Calculated properties

compound	space group	case	method	remark	result
gaseous Rh(CO)(PH3)	-	name: carbonyl(phosphine)rhodium	binary-encounter-Bethe (BEB) theory on G0W0 levels//ωB97X-D3(BJ)	not checked against measurements	maximum total ionisation cross section by electron impact 15.7 Å²; electron kinetic energy at the ionisation cross-section peak (E_peak) 71 eV
BiSbTe₃	P2/m	interstitial boron, ordered alloy	hybrid DFT (HSE06)	a charge may not be stable; a lower state may be missing; a further charge may be stable; this method missed its lab check	highest stable defect charge state 3 e
gaseous AsF	-	name: arsenic monofluoride	binary-encounter-Bethe (BEB) theory on G0W0 levels//ωB97X-D3(BJ)	not checked against measurements	total ionisation cross section σ_ion for 10 eV electrons 0.0794 Å²; total ionisation cross section σ_ion for 12 eV electrons 0.446 Å²; total ionisation cross section σ_ion for 15 eV electrons 0.946 Å²; total ionisation cross section σ_ion for 20 eV electrons 1.96 Å²; total ionisation cross section σ_ion for 30 eV electrons 3.43 Å²; total ionisation cross section σ_ion for 50 eV electrons 4.58 Å²
H-terminated Si(100)-(2×1) with one H per dimer atom	-	reaction Si-H* + VO(OiPr)3 → Si-VO(OiPr)2* + iPrOH (ligand exchange on a hydrogen-ended surface), 1.18 nm² simulation cell	RPBE//r²SCAN+rVV10	not checked against measurements; crowded by its periodic images	surface reaction barrier from the adsorbed reactant, E_act 1.61 eV; transition-state energy relative to the separated reactants 2.01 eV; Ea,rev (from adsorbed products) -0.03 eV; overall activation energy, largest rise from any state to a later one, with desorption included 2.04 eV
CH₂OH(ads) → HCHO(ads) + H(ads) on HfSi(210) (Si termination, b < c < a setting)	-	-	optB88-vdW//rev-vdW-DF2	not checked against measurements	reaction energy for separately adsorbed reactants and products -0.74 eV
bare Ta(110) surface	-	ordered monolayer of the carboxylic acid C13H10O2 (R-COOH → RCOO* + ½ H2, R = biphenyl-4-yl), areal density 5.21 nm⁻², 2-molecule supercell	rev-vdW-DF2	this kind of calculation missed its lab check; such changes were mostly too negative; a carboxylate has bent over, and binds through its carbon too	work function shift ΔΦ on coating -1.54 eV
H/Ge(111) at a coverage of one H on every top-layer Ge atom	-	etch step H(g) → H (on the site's neighbour Ge), with the surface's Ge-Ge parted (the first reaction of H• near the Ge-Ge back bond of (*Ge)3GeH), lateral cell size: 1.25 nm²	r²SCAN+rVV10	its k-points omit Γ, so the gap may be too wide	position of the slab's highest filled level prior to reaction, with the vacuum level set to zero -4.69 eV; E_LUMO (slab, before reaction, vs. vacuum) -3.21 eV
cobalt	Fm3̄m	close-packed B-type step (triangular microfacet) on the (111) surface, obtained from the unreconstructed stepped (775) surface with single-layer steps and 13.4 Å terraces	DFT-PBEsol	such dipoles came out smaller than the few measured ones	step-edge dipole p_step per unit cell along the step (positive if the work function drops) 0.227 D
zincblende gallium arsenide	-	silver atom occupying a gallium lattice site, charge -2, atom: Ga with 4 As at 2.40 to 2.47 Å, 4.0 Å from the defect	HSE06 ΔSCF on r²SCAN geometries	such values missed their lab check, which had only other elements; one k-point can split like atoms by about 0.3 eV	Ga 2p core-electron binding energy shift (ΔCEBE) relative to the pristine lattice -0.57 eV
La2O3	P-3m1	A-type structure, in tension along [2-1-10], other stresses relaxed	DFT (r2SCAN)	not checked against measurements; in r2SCAN an instability sets in before the peak	engineering tensile strain at peak stress 25 %
bare Si0.5Ge0.5(100), with buckled dimers (p(2×2))	-	etch step (*Ge)2(*SiCl)GeCl → the surface without it + GeCl2(g) (GeCl2 leaving, with its neighbour's Cl; once the site has reacted with 1 Cl2), 1.22 nm² cell	r²SCAN+rVV10	this method missed its lab check on barriers; for the first to leave a perfect terrace; one random arrangement of the alloy; the products lie above the transition state; the saddle covers only part of the step; the saddle may be that of another motion	activation energy barrier 2.78 eV; overall activation energy (maximum energy rise from any state to any later state, desorption included) 4.72 eV
tungsten mononitride	Pm3̄m	rhodium atom occupying a nitrogen lattice site	DFT (r2SCAN)	-	Rh Bader charge -0.44 e; Rh site moment, m(Rh) 0 μB; defect relaxation volume 8.5 Å³; shortest Rh-N interatomic distance 2.34 Å; shortest Rh-W interatomic distance 2.51 Å